## a-SiO₂ with a surface OH coverage of 4.1 per nm², reaction O-H* + MoOF4 → O-MoOF3* + HF at a full inhibitor layer of acetic acid (bound by AcOH + OH* → C2H3O2* + H2O; 3.4 per nm²), less one molecule per cell,, cell footprint 1.45 nm², gas pressure set to 10 Pa
transition-state theory on HSE06-D3(BJ)//r2SCAN+rVV10 results
remark: not checked against measurements; one patch of a glass that a learned potential made; the slab has a lower form; with estimated vibrations
log10(net TOF / s⁻¹) at 250 °C, without competing reactions: -1.2
log10(net TOF / s⁻¹) at 400 °C, without competing reactions: -1.1
log10(net TOF / s⁻¹) at 550 °C, without competing reactions: -1.0